{"formula": "monoclinic Th3B2C3", "sg": "P2/m", "case": "O_B, on 1 of 8 sublattice sites", "xc": "MACE-MPA-0 (machine-learned potential)", "substitutional energy [eV]": -1.4}
{"formula": "monoclinic TaPt3S2Se6", "sg": "Pm", "case": "N_S (next to 2 Pt and 1 Ta), on 1 of 6 sublattice sites", "xc": "PBE+D3(BJ)", "remark": "doubtful", "substitutional energy [eV]": 1.9}
{"formula": "tetragonal K2Na3Br5", "sg": "I4/mmm", "case": "Cs_K, on 1 of 10 sublattice sites", "xc": "GGA-PBE", "remark": "doubtful: it includes the strain energy of another functional's geometry", "substitutional energy [eV]": 0.3}
{"formula": "triclinic SnSi3Ge4", "sg": "P1", "case": "C_Ge (site 1 of 4), on 1 of 16 sublattice sites", "xc": "MS2", "remark": "doubtful: it includes the strain energy of another functional's geometry", "substitutional energy [eV]": 2.0}
{"formula": "CdZn2S2Se", "sg": "P3m1", "case": "Al substituting for Cd, 1 in 4", "xc": "GGA-PBEsol", "substitutional energy [eV]": 0.1}
{"formula": "CsMn2P2", "sg": "I4/mmm", "case": "As substituting for P, 1 in 10", "xc": "GGA-PBE", "substitutional energy [eV]": 0.5}
{"formula": "orthorhombic Hf2CSi", "sg": "Imm2", "case": "O_C, on 1 of 8 sublattice sites", "xc": "SCAN", "remark": "doubtful: it includes the strain energy of another functional's geometry", "substitutional energy [eV]": -3.3}
{"formula": "monoclinic Ge7Si3", "sg": "Cm", "case": "Ga_Si (site 2 of 3), on 1 of 9 sublattice sites", "xc": "PET-OMat-S (machine-learned potential)", "substitutional energy [eV]": 0.2}
{"formula": "ZrGa2-type TiAl2", "case": "Ta_Ti, on 1 of 12 sublattice sites", "xc": "PET-MAD-S 1.6 (machine-learned potential)", "substitutional energy [eV]": 0.5}
{"formula": "cubic PdSe2", "sg": "Pa-3", "case": "Te_Se, on 1 of 16 sublattice sites", "xc": "SevenNet-l3i5 (machine-learned potential)", "substitutional energy [eV]": 0.0}
{"formula": "monoclinic Sc4InAl2GaN8", "sg": "P2/m", "case": "Zn_Al, on 1 of 4 sublattice sites", "xc": "LDA", "remark": "doubtful: it includes the strain energy of another functional's geometry", "substitutional energy [eV]": 3.5}
{"formula": "K2NaCl3", "sg": "P-3m1", "case": "Hg substituting for Na, 1 in 4", "xc": "PET-OMat-S (machine-learned potential)", "substitutional energy [eV]": 3.4}
{"formula": "vacancy-ordered double perovskite Rb2SnBr6", "case": "Cs_Rb, on 1 of 8 sublattice sites", "xc": "r²SCAN", "substitutional energy [eV]": -0.2}
{"formula": "orthorhombic BaTiO3", "sg": "Cmm2", "case": "H_O (6-fold site), +2.4% (110) epitaxial strain, dopant fraction 1/18", "xc": "MACE-MPA-0 (machine-learned potential)", "substitutional energy [eV]": 4.0}
{"formula": "monoclinic CdHg2Te3", "sg": "C2", "case": "Mg_Hg, on 1 of 8 sublattice sites", "xc": "GGA-PBE", "substitutional energy [eV]": -1.2}
{"formula": "trigonal W2C", "sg": "P-31m", "case": "F_C (site 2 of 2), on 1 of 9 sublattice sites", "xc": "GGA-PBE", "remark": "doubtful: it includes the strain energy of another functional's geometry", "substitutional energy [eV]": 1.2}
{"formula": "Na2Mn2AsSb", "sg": "P4mm", "case": "Ge substituting for Sb, 1 in 4", "xc": "PET-OMat-S (machine-learned potential)", "remark": "not the ground state", "substitutional energy [eV]": 0.0}
{"formula": "trigonal In2AlAsSb2", "sg": "P3m1", "case": "Pb_In (next to 1 As and 3 Sb), ε_biaxial = +2%, strain plane (0001) in the ordered-cell basis, doping level 1/8", "xc": "PET-OMat-S (machine-learned potential)", "substitutional energy [eV]": 0.7}
{"formula": "Li2ZrTeO6", "sg": "R3", "case": "V substituting for Te, 1 in 4", "xc": "GGA-PBE", "remark": "doubtful", "substitutional energy [eV]": -2.3}
{"formula": "C40 CrSi2", "sg": "P6_222", "case": "Re_Cr, on 1 of 9 sublattice sites", "xc": "r²SCAN", "substitutional energy [eV]": 0.5}
{"formula": "W2Se3Te", "sg": "Cm", "case": "Cr substituting for W (site 1 of 3), 1 in 8", "xc": "GGA-PBE", "remark": "doubtful: it includes the strain energy of another functional's geometry", "substitutional energy [eV]": 0.5}
{"formula": "Ga5AlAs6", "sg": "R3", "case": "Si substituting for As (site 3 of 4), 1 in 12", "xc": "GGA-PBEsol", "remark": "doubtful: it includes the strain energy of another functional's geometry", "substitutional energy [eV]": 1.5}
{"formula": "hexagonal Y2O3", "sg": "P-3m1", "case": "Al_Y, on 1 of 18 sublattice sites", "xc": "GGA-PBE", "substitutional energy [eV]": 1.8}
{"formula": "cubic HfZr3C4", "sg": "Pm-3m", "case": "Ti_Zr, on 1 of 12 sublattice sites", "xc": "r²SCAN+SOC", "remark": "doubtful: it includes the strain energy of another functional's geometry", "substitutional energy [eV]": 0.5}